Compound & Case & Theory & Remark & Result \\
\hline
orthorhombic CrSBr(001)/cubic MgSe$_2$(100) interface & - & r²SCAN+rVV10 with HSE06 band edges & - & valence offset (film less substrate) -1.12 eV; conduction offset (film less substrate) -2.05 eV \\
NiGe on H-terminated diamond(111) & - & r²SCAN with HSE06 band edges & this method failed its lab check & electron barrier 4.80 eV; hole barrier 0.50 eV \\
NaCl-type InTe(111)/cubic Co$_2$MnSi(111) junction & - & r²SCAN+rVV10 & - & work of separation 2.14 J/m²; shortest distance across 2.55 Å; contact potential 0.94 eV \\
Rh(001) on HfO2(210) (polar orthorhombic hafnia structure) & - & r²SCAN+rVV10 & - & spacing 1.67 Å \\
interface between Ni$_2$B and GaAs(100) & - & r²SCAN with HSE06 band edges & this method failed its lab check & electron barrier 0.68 eV; hole barrier 0.55 eV \\
Si-site Bi at the interface of TiSi$_2$(010) (C54 structure) with silicon (001) & areal density 0.67 × 10¹⁴ cm⁻² & DFT (r2SCAN) & an idealized interface; this method failed its lab check & shift of the electron barrier (doped less clean) -0.03 eV \\
F-43m InAs(110) on Pnma LaYO3(001) & - & r²SCAN+rVV10 with HSE06 band edges & - & valence offset (film less substrate) 2.13 eV; conduction offset (film less substrate) -3.94 eV \\
I4/mmm CaO2(001) on Pmc21 AlGaN2(010) [wurtzite (10-10)] & - & r²SCAN+rVV10 & - & work of separation 1.62 J/m²; shortest distance across 1.50 Å; interface dipole -0.41 eV \\